GeH2(GeH3)-GeH3 + F⁻ reaction in water (Ge-Ge cleavage, Ge cluster model), no additional explicit H2O molecules, 1 mol/L etchant, direct route without an adduct; LC-ωPBE-D3(BJ)/SMD//B3LYP-D4 (remark: this method missed its lab check; with so few waters the separated reactants lie too high, so the etchant seems too reactive); G_rel of the reactant complex (RC) at 25 °C, with the infinitely separated reactants set to zero 18.0 kJ mol⁻¹; relative free energy of the product complex (PC) at 25 °C, with the sum of the isolated reactants set to zero 81.3 kJ mol⁻¹
the aqueous cleavage of the Si-Si bond of Si(OH)-Si at a corner of a ten-atom cage cut from silicon and capped with H, as on a (111) face (a cluster model of silicon) by NH2O⁻, 3 further explicit waters, etchant at 1 mol/L, associative path; r2SCAN-D4/SMD//B3LYP-D4 (remark: this method missed its lab check); G_rel of the reactant complex (RC) at 25 °C, with the infinitely separated reactants set to zero -28.8 kJ mol⁻¹; Gibbs free energy difference ΔG at 25 °C of transition state 1 (Si-O formation accompanied by H transfer) with respect to the sum of the isolated reactants 6.1 kJ mol⁻¹; G_rel of the 1st intermediate (adduct, T = 25 °C, referenced to separated reactants) -7.3 kJ mol⁻¹; G(INT2) − G(separated reactants) at 25 °C (bond broken, new group on the center) -0.5 kJ mol⁻¹; G(TS3, H transfer) − G(isolated reactants) at 25 °C 6.6 kJ mol⁻¹; relative free energy of the product complex (PC) at 25 °C, with the sum of the isolated reactants set to zero -74.2 kJ mol⁻¹
aqueous oxidation of the Si-H bond of Si-H on the dimer of a nine-atom cage cut from Si(100) and capped with H (a cluster model of silicon) by H2SO5, 3 extra explicit H2O, preassociated etchant at 1 mol/L, concerted oxidation; LC-ωPBE-D3(BJ)/SMD//B3LYP-D4 (remark: this method missed its lab check); G_rel of the reactant complex (RC) at 25 °C, with the infinitely separated reactants set to zero 21.6 kJ mol⁻¹; Gibbs energy of the transition state relative to the separated reactants (Si-O forms, H-O forms, Si-H breaks, O-O breaks and H transfer, 25 °C) 151.8 kJ mol⁻¹; relative free energy of the product complex (PC) at 25 °C, with the sum of the isolated reactants set to zero -402.4 kJ mol⁻¹
aqueous cleavage of the Si-H bond of Si-H on the dimer of a nine-atom cage cut from Si(100) and capped with H (a cluster model of silicon) by HF with H3O⁺, 3 more waters included explicitly, 1 mol dm⁻³ etchant with its components already associated, proceeds directly with no adduct; r2SCAN-D4/SMD//B3LYP-D4 (remark: this method missed its lab check); G_rel of the reactant complex (RC) at 25 °C, with the infinitely separated reactants set to zero 29.6 kJ mol⁻¹; transition-state Gibbs energy with respect to the separated reactants at 25 °C (Si-F bond forming, Si-H bond breaking, hydrogen transfer) 124.4 kJ mol⁻¹
H3PO4-induced splitting of Si(GeH3)3-OH (SiGe model cluster) at its Si–O bond under aqueous conditions, 3 additional explicit water molecules, 1 M etchant, direct pathway without adduct formation; ωB97M-V/C-PCM//B3LYP-D4 (remark: this method missed its lab check); G_rel of the reactant complex (RC) at 25 °C, with the infinitely separated reactants set to zero 24.0 kJ mol⁻¹; Gibbs free energy of the TS relative to separated reactants, Si-O formation with Si-O cleavage and H transfer, at 25 °C 73.5 kJ mol⁻¹; relative free energy of the product complex (PC) at 25 °C, with the sum of the isolated reactants set to zero 13.3 kJ mol⁻¹
the aqueous cleavage of the Ge-Ge bond of GeH(GeH3)(OH)-GeH3 (a cluster model of germanium) by F⁻ with NH4⁺, 3 further explicit waters, etchant at 1 mol/L, its parts already together, direct path with no adduct; ωB97M-V/SMD//B3LYP-D4 (remark: this method missed its lab check); G_rel of the reactant complex (RC) at 25 °C, with the infinitely separated reactants set to zero 20.8 kJ mol⁻¹; free energy of TS1 (forming Ge-F, breaking Ge-Ge) relative to isolated reactants at 25 °C 108.9 kJ mol⁻¹; free energy of the first intermediate with respect to the isolated reactants, bond cleaved and a new group attached to the central atom, 25 °C 106.4 kJ mol⁻¹; G(INT2) − G(separated reactants) at 25 °C (bond broken, new group on the center) 111.8 kJ mol⁻¹; G(TS3, H transfer) − G(isolated reactants) at 25 °C 123.9 kJ mol⁻¹; relative free energy of the product complex (PC) at 25 °C, with the sum of the isolated reactants set to zero 30.9 kJ mol⁻¹
the aqueous cleavage of the Si-N bond of Si(CH3)3-NHSiH3 (a cluster model of SiCN) by water (helped by NH3), 3 further explicit waters, etchant at 1 mol/L, associative path; r2SCAN-D4/SMD//B3LYP-D4 (remark: this method missed its lab check); G_rel of the reactant complex (RC) at 25 °C, with the infinitely separated reactants set to zero 26.2 kJ mol⁻¹; relative Gibbs energy of TS1 (Si-O formation, 25 °C, separated reactants taken as zero) 107.8 kJ mol⁻¹; G(adduct intermediate) − G(separated reactants) at 25 °C 101.9 kJ mol⁻¹; relative free energy of the product complex (PC) at 25 °C, with the sum of the isolated reactants set to zero -14.0 kJ mol⁻¹
reaction Si(SiH3)(OH)2-SiH3 + HF (Si-Si cleavage, aqueous, Si cluster model), 1 extra explicit H2O, 1 M etchant, associative mechanism; r2SCAN-D4/SMD//B3LYP-D4 (remark: this method missed its lab check); G_rel of the reactant complex (RC) at 25 °C, with the infinitely separated reactants set to zero 15.5 kJ mol⁻¹; Gibbs free energy of the first transition state (Si-F bond formation and 2 H transfers) relative to the separated reactants at 25 °C 66.1 kJ mol⁻¹; G(adduct intermediate) − G(separated reactants) at 25 °C 49.6 kJ mol⁻¹; G_TS2 − ΣG(isolated reactants) at 25 °C (cleavage of the Si–Si bond and transfer of H) 85.2 kJ mol⁻¹; relative free energy of the product complex (PC) at 25 °C, with the sum of the isolated reactants set to zero -112.6 kJ mol⁻¹
the aqueous oxidation of the Si-Si bond of SiH(SiH3)F-SiH3 (a cluster model of silicon) by H2O2 with NH3, 3 further explicit waters, etchant at 1 mol/L, its parts already together, multistep oxidation; ωB97M-V/C-PCM//B3LYP-D4 (remark: this method missed its lab check); G_rel of the reactant complex (RC) at 25 °C, with the infinitely separated reactants set to zero 20.1 kJ mol⁻¹; G(adduct intermediate) − G(separated reactants) at 25 °C 7.8 kJ mol⁻¹; Gibbs free energy of TS2 (Si–O bond formation, Si–Si and O–O bond cleavage, 2 H transfers) relative to the separated reactants at 25 °C 41.7 kJ mol⁻¹; relative free energy of the product complex (PC) at 25 °C, with the sum of the isolated reactants set to zero -516.4 kJ mol⁻¹
aqueous hydrolysis of Si(OH)3-OH at the Si–O linkage, neat H₂O, associative path, 2 added explicit H₂O; PBE0-D3(BJ)/SMD//B3LYP-D4 (remark: this method missed its lab check); G_rel of the reactant complex (RC) at 25 °C, with the infinitely separated reactants set to zero 9.1 kJ mol⁻¹; G(adduct intermediate) − G(separated reactants) at 25 °C 91.2 kJ mol⁻¹; relative free energy of the product complex (PC) at 25 °C, with the sum of the isolated reactants set to zero 7.5 kJ mol⁻¹
the aqueous cleavage of the Si-O bond of SiF3-OSiH3 (a cluster model of SiO2) by HF, 2 further explicit waters, etchant at 1 mol/L, associative path; DLPNO-CCSD(T)/CBS//B3LYP-D4 plus ωB97M-V/SMD solvation (remark: this method missed its lab check); G_rel of the reactant complex (RC) at 25 °C, with the infinitely separated reactants set to zero 27.8 kJ mol⁻¹; Gibbs free energy difference ΔG at 25 °C of transition state 1 (Si-F formation accompanied by H transfer) with respect to the sum of the isolated reactants 42.1 kJ mol⁻¹; G_rel of the 1st intermediate (adduct, T = 25 °C, referenced to separated reactants) 22.8 kJ mol⁻¹; ΔG(separated reactants → TS2) for Si–O bond formation with transfer of H at 25 °C 58.5 kJ mol⁻¹; relative free energy at 25 °C of the adduct formed as the second intermediate, with the sum of the isolated reactants set to zero 16.5 kJ mol⁻¹; free energy at 25 °C of the third activated complex (cleavage of the Si-O bond) with the separated reactants taken as zero 42.6 kJ mol⁻¹
Si-H bond cleavage in SiH(SiH3)2-H (Si cluster model) by aqueous F⁻, explicit solvation by 6 further H2O, 1 mol dm⁻³ etchant, by an associative mechanism; LC-ωPBE-D3(BJ)/SMD//B3LYP-D4 (remark: this method missed its lab check); G_rel of the reactant complex (RC) at 25 °C, with the infinitely separated reactants set to zero 19.7 kJ mol⁻¹; relative Gibbs energy of TS1 (Si-F formation, 25 °C, separated reactants taken as zero) 61.1 kJ mol⁻¹; G(adduct intermediate) − G(separated reactants) at 25 °C 57.8 kJ mol⁻¹; free energy of the Si–H cleavage/H-transfer transition state TS2 at 25 °C relative to the reactants at infinite separation 110.4 kJ mol⁻¹; relative free energy of the product complex (PC) at 25 °C, with the sum of the isolated reactants set to zero -10.0 kJ mol⁻¹
cleavage of the Ga–O bond by aqueous HF2⁻ in the GaF2(H2O)-OGa(OH)2(H2O) cluster model of Ga2O3, microsolvated by 3 extra waters, 1 mol/L etchant, metal binds the entering ligand first; r2SCAN-D4/SMD//B3LYP-D4 (remark: this method missed its lab check; includes the metal's uptake of water; the metal may hold too few waters; forms with a further bridge, which can be much lower, were left out); G_rel of the reactant complex (RC) at 25 °C, with the infinitely separated reactants set to zero -44.2 kJ mol⁻¹; relative Gibbs energy of intermediate 1 (bond intact, new group other than H2O on the metal center, 25 °C, separated reactants = 0) -61.8 kJ mol⁻¹
F⁻ attack on a GeH(SiH3)2-OH cluster representing SiGe with Ge–O bond rupture in aqueous medium, explicit solvation by 3 further H2O, 1 mol dm⁻³ etchant, by an associative mechanism; LC-ωPBE-D3(BJ)/SMD//B3LYP-D4 (remark: this method missed its lab check); G_rel of the reactant complex (RC) at 25 °C, with the infinitely separated reactants set to zero 28.2 kJ mol⁻¹; G(adduct intermediate) − G(separated reactants) at 25 °C 49.7 kJ mol⁻¹; relative free energy of the product complex (PC) at 25 °C, with the sum of the isolated reactants set to zero 94.0 kJ mol⁻¹
the aqueous cleavage of the Ti-O bond of Ti(OH)3-OTi(OH)3 (a cluster model of TiO2) by water, 2 further explicit waters, in pure water, hydrolysis; ωB97M-V/SMD//B3LYP-D4 (remark: this method missed its lab check; includes the metal's uptake of water; the metal may hold too few waters; forms with a further bridge, which can be much lower, were left out); G_rel of the reactant complex (RC) at 25 °C, with the infinitely separated reactants set to zero 4.1 kJ mol⁻¹; Gibbs energy of activation Δ‡G from separated reactants (titanium–oxygen bond cleavage, T = 25 °C) 40.9 kJ mol⁻¹; relative free energy of the product complex (PC) at 25 °C, with the sum of the isolated reactants set to zero 32.3 kJ mol⁻¹
acid-promoted Si-O bond cleavage of Si(CF3)(OH)2-OSiH3 by H3O⁺ in aqueous solution, a cluster model for low-k dielectrics and silane monolayers, explicit solvation by 3 further H2O, 1 mol dm⁻³ etchant, by an associative mechanism; ωB97M-V/C-PCM//B3LYP-D4 (remark: this method missed its lab check; probably too high, as the hydronium must stay beside the bond); G_rel of the reactant complex (RC) at 25 °C, with the infinitely separated reactants set to zero 44.9 kJ mol⁻¹; relative Gibbs energy of TS1 (Si-O formation, 25 °C, separated reactants taken as zero) 67.6 kJ mol⁻¹; G_rel of the 1st intermediate (adduct, T = 25 °C, referenced to separated reactants) 67.4 kJ mol⁻¹; ΔG(separated reactants → TS2) at 25 °C (H transfer) 89.6 kJ mol⁻¹; relative free energy at 25 °C of the adduct formed as the second intermediate, with the sum of the isolated reactants set to zero 73.3 kJ mol⁻¹; G_rel of the 3rd TS (Si–O bond scission with H transfer, T = 25 °C, zero at isolated reactants) 84.0 kJ mol⁻¹
the aqueous cleavage of the Zr-O bond of Zr(OH)3-OZr(OH)3 (a cluster model of ZrO2) by H3PO4, 6 further explicit waters, etchant at 1 mol/L, a path on which the metal first binds the new group; PBE0-D3(BJ)/SMD//B3LYP-D4 (remark: this method missed its lab check; includes the metal's uptake of water; the metal may hold too few waters; forms with a further bridge, which can be much lower, were left out); G_rel of the reactant complex (RC) at 25 °C, with the infinitely separated reactants set to zero -97.4 kJ mol⁻¹; relative Gibbs energy of TS1 (Zr-O formation, 25 °C, separated reactants taken as zero) -42.4 kJ mol⁻¹; Gibbs free energy of the intermediate (bond intact, new non-water ligand on the metal) relative to the separated reactants at 25 °C -103.9 kJ mol⁻¹; free energy of the second transition state (Zr–O bond breaking) relative to the isolated reactants at 25 °C -58.8 kJ mol⁻¹; relative free energy of the product complex (PC) at 25 °C, with the sum of the isolated reactants set to zero -100.6 kJ mol⁻¹
cleavage of the Ge–Si bond by aqueous OH⁻ in the Ge(SiH3)(OH)F-SiH3 cluster model of SiGe, explicit solvation by 3 further H2O, 1 mol dm⁻³ etchant, by an associative mechanism; LC-ωPBE-D3(BJ)/SMD//B3LYP-D4 (remark: this method missed its lab check); G_rel of the reactant complex (RC) at 25 °C, with the infinitely separated reactants set to zero 3.9 kJ mol⁻¹; Gibbs free energy difference ΔG at 25 °C of transition state 1 (Ge-O formation accompanied by H transfer) with respect to the sum of the isolated reactants 19.4 kJ mol⁻¹; G_rel of the 1st intermediate (adduct, T = 25 °C, referenced to separated reactants) -10.8 kJ mol⁻¹; free energy of the second transition state (Ge–Si bond breaking) relative to the isolated reactants at 25 °C 85.7 kJ mol⁻¹; G(INT2) − G(separated reactants) at 25 °C (bond broken, new group on the center) 80.0 kJ mol⁻¹; G(TS3, H transfer) − G(isolated reactants) at 25 °C 84.9 kJ mol⁻¹
aqueous cleavage of the Si-Si bond of Si(NH2)3-SiH3 (a cluster model of silicon-rich nitride) by F⁻, explicit solvation by 3 further H2O, 1 mol dm⁻³ etchant, by an associative mechanism; DLPNO-CCSD(T)/CBS//B3LYP-D4 plus ωB97M-V/SMD solvation (remark: this method missed its lab check); G_rel of the reactant complex (RC) at 25 °C, with the infinitely separated reactants set to zero 38.8 kJ mol⁻¹; relative Gibbs energy of TS1 (Si-F formation, 25 °C, separated reactants taken as zero) 66.4 kJ mol⁻¹; G_rel of the 1st intermediate (adduct, T = 25 °C, referenced to separated reactants) 51.3 kJ mol⁻¹; Gibbs free energy ΔG at 25 °C of the second transition state, in which the Si–Si bond breaks, referenced to infinitely separated reactants 58.9 kJ mol⁻¹; G(INT2) − G(separated reactants) at 25 °C (bond broken, new group on the center) 36.5 kJ mol⁻¹; G(TS3, H transfer) − G(isolated reactants) at 25 °C 64.3 kJ mol⁻¹
the aqueous cleavage of the Si-N bond of Si(NH2)(OH)2-N(SiH3)2 (a cluster model of silicon nitride) by OH⁻ with N(CH3)4⁺, 3 further explicit waters, etchant at 1 mol/L, its parts already together, associative path; ωB97M-V/C-PCM//B3LYP-D4 (remark: this method missed its lab check); G_rel of the reactant complex (RC) at 25 °C, with the infinitely separated reactants set to zero -20.6 kJ mol⁻¹; relative Gibbs energy of TS1 (Si-O formation, 25 °C, separated reactants taken as zero) 32.9 kJ mol⁻¹; G_rel of the 1st intermediate (adduct, T = 25 °C, referenced to separated reactants) 8.4 kJ mol⁻¹; ΔG(separated reactants → TS2) at 25 °C (H transfer) 33.0 kJ mol⁻¹; relative free energy at 25 °C of the adduct formed as the second intermediate, with the sum of the isolated reactants set to zero -5.5 kJ mol⁻¹; G(INT3, adduct) − G(separated reactants) at 25 °C -5.1 kJ mol⁻¹
cleavage of the Si–Si bond in the Si cluster model Si(SiH3)(OH)2-SiH3 by aqueous F⁻, explicit solvation by 4 further H2O, 1 mol dm⁻³ etchant, by an associative mechanism; DLPNO-CCSD(T)/CBS//B3LYP-D4 plus ωB97M-V/SMD solvation (remark: this method missed its lab check); G_rel of the reactant complex (RC) at 25 °C, with the infinitely separated reactants set to zero 12.5 kJ mol⁻¹; relative Gibbs energy of TS1 (Si-F formation, 25 °C, separated reactants taken as zero) 45.5 kJ mol⁻¹; G_rel of the 1st intermediate (adduct, T = 25 °C, referenced to separated reactants) 27.8 kJ mol⁻¹; Gibbs free energy ΔG at 25 °C of the second transition state, in which the Si–Si bond breaks, referenced to infinitely separated reactants 45.4 kJ mol⁻¹; G(INT2) − G(separated reactants) at 25 °C (bond broken, new group on the center) 26.0 kJ mol⁻¹; relative free energy of the product complex (PC) at 25 °C, with the sum of the isolated reactants set to zero -83.6 kJ mol⁻¹
cleavage of the Ti–O bond by aqueous OH⁻ in the Ti(OH)3-OTi(OH)3 cluster model of TiO2, no further explicit solvent waters, etchant at 1 M, hydrolysis pathway; ωB97M-V/SMD//B3LYP-D4 (remark: this method missed its lab check; includes the metal's uptake of water; the metal may hold too few waters; with so few waters the separated reactants lie too high, so the etchant seems too reactive; forms with a further bridge, which can be much lower, were left out); G_rel of the reactant complex (RC) at 25 °C, with the infinitely separated reactants set to zero -89.9 kJ mol⁻¹; Gibbs energy of activation Δ‡G from separated reactants (titanium–oxygen bond cleavage, T = 25 °C) -58.6 kJ mol⁻¹; relative free energy of the product complex (PC) at 25 °C, with the sum of the isolated reactants set to zero -68.3 kJ mol⁻¹
wet-etch step in which HF2⁻(aq) breaks the Si-Si bond of SiF3-Si(SiH3)2GeH3 (cluster model of SiGe), explicit solvation by 3 further H2O, 1 mol dm⁻³ etchant, by an associative mechanism; r2SCAN-D4/SMD//B3LYP-D4 (remark: this method missed its lab check); G_rel of the reactant complex (RC) at 25 °C, with the infinitely separated reactants set to zero 17.3 kJ mol⁻¹; G_rel of the 1st intermediate (adduct, T = 25 °C, referenced to separated reactants) -14.7 kJ mol⁻¹; ΔG(separated reactants → TS2) for Si–F bond formation with transfer of H at 25 °C -0.6 kJ mol⁻¹; relative free energy at 25 °C of the adduct formed as the second intermediate, with the sum of the isolated reactants set to zero -20.0 kJ mol⁻¹; relative free energy of TS3 with respect to the isolated reactants (Si-Si bond scission, at 25 °C) 6.7 kJ mol⁻¹; Gibbs free energy of intermediate 3 (bond cleaved, new group on the central atom) relative to the separated reactants at 25 °C -17.7 kJ mol⁻¹
H3PO4-induced splitting of Si(OSiH3)2(OCH3)-OSiH3 (SiO2 model cluster) at its Si–O bond under aqueous conditions, explicit solvation by 3 further H2O, 1 mol dm⁻³ etchant, by an associative mechanism; PBE0-D3(BJ)/SMD//B3LYP-D4 (remark: this method missed its lab check); G_rel of the reactant complex (RC) at 25 °C, with the infinitely separated reactants set to zero 20.9 kJ mol⁻¹; relative Gibbs energy of TS1 (Si-O formation, 25 °C, separated reactants taken as zero) 59.6 kJ mol⁻¹; G_rel of the 1st intermediate (adduct, T = 25 °C, referenced to separated reactants) 51.3 kJ mol⁻¹; ΔG(separated reactants → TS2) at 25 °C (H transfer) 73.4 kJ mol⁻¹; relative free energy at 25 °C of the adduct formed as the second intermediate, with the sum of the isolated reactants set to zero 70.0 kJ mol⁻¹; G(INT3, adduct) − G(separated reactants) at 25 °C 74.7 kJ mol⁻¹
the aqueous cleavage of the Si-Si bond of SiH3-SiH3 (a cluster model of silicon) by NH2O⁻, 3 further explicit waters, etchant at 1 mol/L, associative path; DLPNO-CCSD(T)/CBS//B3LYP-D4 plus ωB97M-V/SMD solvation (remark: this method missed its lab check); G_rel of the reactant complex (RC) at 25 °C, with the infinitely separated reactants set to zero 23.6 kJ mol⁻¹; G_rel of the 1st intermediate (adduct, T = 25 °C, referenced to separated reactants) 11.4 kJ mol⁻¹; G(INT2) − G(separated reactants) at 25 °C (bond broken, new group on the center) 45.1 kJ mol⁻¹; G(TS3, H transfer) − G(isolated reactants) at 25 °C 49.1 kJ mol⁻¹; relative free energy of the product complex (PC) at 25 °C, with the sum of the isolated reactants set to zero -74.9 kJ mol⁻¹
Si-N bond breaking by aqueous N(CH3)4⁺/OH⁻ etchant in the Si nitride model cluster Si(NH2)F2-NHSiH3, 3 additional explicit water molecules, 1 M preassociated etchant, associative pathway; PBE0-D3(BJ)/SMD//B3LYP-D4 (remark: this method missed its lab check); G_rel of the reactant complex (RC) at 25 °C, with the infinitely separated reactants set to zero 23.6 kJ mol⁻¹; G_rel of the 1st intermediate (adduct, T = 25 °C, referenced to separated reactants) -43.2 kJ mol⁻¹; ΔG(separated reactants → TS2) at 25 °C (H transfer) 5.8 kJ mol⁻¹; relative free energy at 25 °C of the adduct formed as the second intermediate, with the sum of the isolated reactants set to zero 4.8 kJ mol⁻¹; relative free energy of the product complex (PC) at 25 °C, with the sum of the isolated reactants set to zero -64.3 kJ mol⁻¹
the aqueous cleavage of the Ge-H bond of GeH2(SiH3)-H (a cluster model of SiGe) by F⁻ with NH4⁺, 3 further explicit waters, etchant at 1 mol/L, its parts already together, direct path with no adduct; DLPNO-CCSD(T)/CBS//B3LYP-D4 plus ωB97M-V/SMD solvation (remark: this method missed its lab check); G_rel of the reactant complex (RC) at 25 °C, with the infinitely separated reactants set to zero 35.5 kJ mol⁻¹; transition-state Gibbs energy with respect to the separated reactants at 25 °C (Ge-F bond forming, Ge-H bond breaking, hydrogen transfer) 156.8 kJ mol⁻¹; relative free energy of the product complex (PC) at 25 °C, with the sum of the isolated reactants set to zero 57.8 kJ mol⁻¹
SiH(SiH3)(OH)-H + HF (Si-H cleavage in water, Si cluster model), explicit solvation by 3 further H2O, 1 mol dm⁻³ etchant, by an associative mechanism; ωB97M-V/C-PCM//B3LYP-D4 (remark: this method missed its lab check); G_rel of the reactant complex (RC) at 25 °C, with the infinitely separated reactants set to zero 22.5 kJ mol⁻¹; G(adduct intermediate) − G(separated reactants) at 25 °C 63.9 kJ mol⁻¹; free energy of the Si–H cleavage/H-transfer transition state TS2 at 25 °C relative to the reactants at infinite separation 68.9 kJ mol⁻¹; relative free energy of the product complex (PC) at 25 °C, with the sum of the isolated reactants set to zero -74.1 kJ mol⁻¹
H3PO4-induced splitting of Si(OH)F2-OSiH3 (SiO2 model cluster) at its Si–O bond under aqueous conditions, without additional explicit water molecules, etchant 1 mol L⁻¹, associative route; ωB97M-V/SMD//B3LYP-D4 (remark: this method missed its lab check); G_rel of the reactant complex (RC) at 25 °C, with the infinitely separated reactants set to zero 14.6 kJ mol⁻¹; relative Gibbs energy of TS1 (Si-O formation, 25 °C, separated reactants taken as zero) 28.2 kJ mol⁻¹; G_rel of the 1st intermediate (adduct, T = 25 °C, referenced to separated reactants) 23.9 kJ mol⁻¹; ΔG(separated reactants → TS2) at 25 °C (H transfer) 54.4 kJ mol⁻¹; relative free energy at 25 °C of the adduct formed as the second intermediate, with the sum of the isolated reactants set to zero 50.1 kJ mol⁻¹; free energy at 25 °C of the third activated complex (cleavage of the Si-O bond) with the separated reactants taken as zero 53.5 kJ mol⁻¹
cleavage of SiH2(NH2)-SiH3 at its Si-Si bond by the HF2⁻ anion in water, as a cluster model for silicon-rich nitride, explicit solvation by 3 further H2O, 1 mol dm⁻³ etchant, by an associative mechanism; LC-ωPBE-D3(BJ)/SMD//B3LYP-D4 (remark: this method missed its lab check); G_rel of the reactant complex (RC) at 25 °C, with the infinitely separated reactants set to zero 29.5 kJ mol⁻¹; relative Gibbs energy of TS1 (Si-F formation, 25 °C, separated reactants taken as zero) 41.5 kJ mol⁻¹; G_rel of the 1st intermediate (adduct, T = 25 °C, referenced to separated reactants) -18.9 kJ mol⁻¹; ΔG‡(TS2) with respect to the separated reactants for Si–F bond formation at 25 °C 13.9 kJ mol⁻¹; relative free energy at 25 °C of the adduct formed as the second intermediate, with the sum of the isolated reactants set to zero -7.3 kJ mol⁻¹; relative free energy of TS3 with respect to the isolated reactants (Si-Si bond scission, at 25 °C) 29.9 kJ mol⁻¹
the aqueous cleavage of the Si-Si bond of SiH3-SiH3 (a cluster model of silicon) by HF, 6 further explicit waters, etchant at 1 mol/L, associative path; LC-ωPBE-D3(BJ)/SMD//B3LYP-D4 (remark: this method missed its lab check); G_rel of the reactant complex (RC) at 25 °C, with the infinitely separated reactants set to zero 28.6 kJ mol⁻¹; relative Gibbs energy of TS1 (Si-F formation, 25 °C, separated reactants taken as zero) 82.1 kJ mol⁻¹; G(adduct intermediate) − G(separated reactants) at 25 °C 73.4 kJ mol⁻¹; Gibbs free energy change from the separate reactants to transition state 2 (Si–Si bond rupture with 2 H transfers) at 25 °C 110.9 kJ mol⁻¹; relative free energy of the product complex (PC) at 25 °C, with the sum of the isolated reactants set to zero -42.3 kJ mol⁻¹
cleavage of the Si–O bond by aqueous OH⁻ in the Si(OSiH3)F2-OSiH3 cluster model of SiO2, without additional explicit water molecules, etchant 1 mol L⁻¹, associative route; ωB97M-V/SMD//B3LYP-D4 (remark: this method missed its lab check; with so few waters the separated reactants lie too high, so the etchant seems too reactive); G_rel of the reactant complex (RC) at 25 °C, with the infinitely separated reactants set to zero 17.7 kJ mol⁻¹; relative Gibbs energy of TS1 (Si-O formation, 25 °C, separated reactants taken as zero) 37.2 kJ mol⁻¹; G(adduct intermediate) − G(separated reactants) at 25 °C -109.8 kJ mol⁻¹; ΔG(TS2, Si–O cleavage + H transfer) vs. separated reactants at 25 °C -38.1 kJ mol⁻¹; relative free energy of the product complex (PC) at 25 °C, with the sum of the isolated reactants set to zero -72.7 kJ mol⁻¹